Computed values

Calculations on a neutral N atom on Ge's site in H-terminated Ge(111) (lateral cell area of 1.25 nm²) with r2SCAN+rVV10 (remark: this method missed its lab check) yield a segregation energy from the eighth atomic layer to the top atomic layer (negative if favourable) of -1.35 eV, a segregation energy from the eighth atomic layer to the second atomic layer (negative if favourable) of -0.59 eV, a segregation energy from the eighth atomic layer to the third atomic layer (negative if favourable) of -0.29 eV, a segregation energy from the eighth atomic layer to the fourth atomic layer (negative if favourable) of -0.05 eV and a segregation energy from the eighth atomic layer to the top atomic layer, with that site's H gone to the gas as ½ H2 (negative if favourable) of -0.80 eV.